Simulation summary

- AlGaMg3O6 (space group R3m), +1.5% strain applied along the [0001] axis: MACE-MPA-0 (machine-learned potential) strain-induced change in total energy 1.668 meV per atom, σ_uniaxial (tensile > 0) 3.165 GPa
- 21R-SiC (space group R3m), +1% biaxial strain in the (0001) plane: EDIP (force field) strain-induced change in total energy 3.231 meV per atom, mean in-plane stress (negative in compression) 4.942 GPa